Computed values

monoclinic Pt3Si, F at an interstitial site (F_i) by revTPSS -> binding energy Eb of one inserted F atom -0.52 eV, V(host + one F atom) − V(host) 11.7 Å³, net spin moment change of the simulation cell after inserting one fluorine atom 0.00 μ_B